Calculated properties

formula, symmetry, method, result
Cl10EuSr4, I4/mmm, r2SCAN+rVV10, saturation magnetisation μ_0M_s 0.20 T
MnNpO6Rb, P312, r2SCAN+U, saturation magnetisation μ_0M_s 0.23 T
GaSbV6, Pm-3, DFT-r2SCAN, saturation magnetisation μ_0M_s 0.12 T; degree of spin polarisation at the Fermi energy -33 %
Ca3FeMg3NaO24Si8, P2, r2SCAN+U, saturation magnetisation μ_0M_s 0.13 T
Ag3CuF8Na3, C2/m, r2SCAN+U, saturation magnetisation μ_0M_s 0.055 T
Li4NiO6W, C2, r2SCAN+U, saturation magnetisation μ_0M_s 0.22 T
Fr2RbPuCl6, Fm-3m, r2SCAN+U, saturation magnetisation μ_0M_s 0.15 T
LiMo2O11P2, P2_1/m, r2SCAN+U, saturation magnetisation μ_0M_s 0.029 T
Sr3Ca5, Cmmm, DFT-r2SCAN, saturation magnetisation μ_0M_s 0.022 T; degree of spin polarisation at the Fermi energy -7 %
Na4Mn3TiS8, R-3m, DFT-r2SCAN, saturation magnetisation μ_0M_s 0.15 T; degree of spin polarisation at the Fermi energy 37 %
Pd9TiZr2, P4/mmm, DFT-r2SCAN, saturation magnetisation μ_0M_s 0.021 T; degree of spin polarisation at the Fermi energy 71 %
CaPtY, P-62m, DFT-r2SCAN, saturation magnetisation μ_0M_s 0.031 T; degree of spin polarisation at the Fermi energy 7 %
Co8MnS8, Fm-3m, DFT-r2SCAN, saturation magnetisation μ_0M_s 0.093 T; degree of spin polarisation at the Fermi energy -17 %
Cu2Cl3, Cc, r2SCAN+U, saturation magnetisation μ_0M_s 0.11 T
MnNi2Pd6, C2/m, DFT-r2SCAN, saturation magnetisation μ_0M_s 0.71 T; degree of spin polarisation at the Fermi energy -54 %
Ca6Bi2PS, P21/c, r2SCAN+rVV10, saturation magnetisation μ_0M_s 0.038 T; degree of spin polarisation at the Fermi energy 94 %
Na4NiF6, R-3c, r2SCAN+U, saturation magnetisation μ_0M_s 0.18 T
BaIn2IrMg, P4/mmm, DFT-r2SCAN, saturation magnetisation μ_0M_s 0.056 T; degree of spin polarisation at the Fermi energy -15 %
KSb5V3, P6/mmm, r2SCAN+rVV10, saturation magnetisation μ_0M_s 0.023 T; degree of spin polarisation at the Fermi energy 32 %
Ba7PS5, Cmcm, r2SCAN+rVV10, saturation magnetisation μ_0M_s 0.024 T; degree of spin polarisation at the Fermi energy 46 %
ScZn, Pnma, DFT-r2SCAN, saturation magnetisation μ_0M_s 0.039 T; degree of spin polarisation at the Fermi energy 25 %
B3Ca4EuO10, Cm, DFT-r2SCAN, saturation magnetisation μ_0M_s 0.31 T
Ni5Pd4Cu2, P-1, DFT-r2SCAN, saturation magnetisation μ_0M_s 0.40 T; degree of spin polarisation at the Fermi energy -67 %
CoNi2Rh, I-4m2, DFT-r2SCAN, saturation magnetisation μ_0M_s 1.13 T; degree of spin polarisation at the Fermi energy -62 %
CuF6KSc, C2, DFT-r2SCAN, saturation magnetisation μ_0M_s 0.081 T
Ba2Rh2Ga, R-3m, r2SCAN+rVV10, saturation magnetisation μ_0M_s 0.053 T; degree of spin polarisation at the Fermi energy 42 %
CoNi2Rh9, P4/mmm, DFT-r2SCAN, saturation magnetisation μ_0M_s 0.67 T; degree of spin polarisation at the Fermi energy -32 %
Ni3Pd3Pt2, Immm, DFT-r2SCAN, saturation magnetisation μ_0M_s 0.48 T; degree of spin polarisation at the Fermi energy -76 %
brannerite O6PuTi2, -, DFT-r2SCAN, saturation magnetisation μ_0M_s 0.42 T
NiNpS3Sr, Cmcm, DFT-r2SCAN, saturation magnetisation μ_0M_s 0.27 T
Ca2P4PuU, P2/m, DFT-r2SCAN, saturation magnetisation μ_0M_s 0.36 T; degree of spin polarisation at the Fermi energy 100 %
Mn2N6Pu3, I4/mmm, DFT-r2SCAN, saturation magnetisation μ_0M_s 0.099 T; degree of spin polarisation at the Fermi energy -76 %